NbMoSi [No. 62] was studied in DFT-r2SCAN, where its energy of formation equals -0.5 eV/atom.